{"compound": "HfZr4N5", "space_group": "R-3m, No. 166", "method": "r²SCAN", "density [g/cm³]": 8.50, "energy above competing phases [meV/atom]": 18, "cohesive energy [eV/atom]": 7.25, "states at Fermi level [per eV per atom]": 0.37}
{"compound": "In16SiAs15", "space_group": "I-43m, No. 217", "method": "r2SCAN+rVV10", "density [g/cm³]": 5.53, "energy above competing phases [meV/atom]": 32, "cohesive energy [eV/atom]": 3.21, "states at Fermi level [per eV per atom]": 0.17}
{"compound": "4H-SnS2", "space_group": "P63mc", "system": "(11-28) surface", "method": "r²SCAN", "surface energy [J/m2]": 0.33}
{"compound": "ScTi4N5", "space_group": "I4/m, No. 87", "system": "(001) facet", "method": "r²SCAN", "work function [eV]": 2.54}
{"compound": "V2P5O16", "space_group": "P2/c, No. 13", "method": "r²SCAN", "volume [Å³/atom]": 13.8}
{"compound": "inverse spinel magnesium orthostannate", "space_group": "Imma, No. 74", "method": "r²SCAN", "density [g/cm³]": 4.76, "energy above competing phases [meV/atom]": 10, "cohesive energy [eV/atom]": 5.08, "expt.": "Mg2SnO4 (spinel, Fd-3m): density 4.864 g/cm³ (X-ray density)"}
{"compound": "ScAl2Si", "space_group": "P4/mmm, No. 123", "method": "r²SCAN", "volume [Å³/atom]": 16.4}
{"compound": "RhZr32Te31", "space_group": "Cm, No. 8", "method": "r²SCAN", "remark": "the magnetic order is undecided", "largest atomic moment [μB]": 0.26, "magnetisation [T]": 0.00, "size of the spin polarisation at Fermi level [%]": 8, "lead of parallel spins over the best other order [meV per magnetic atom]": -1}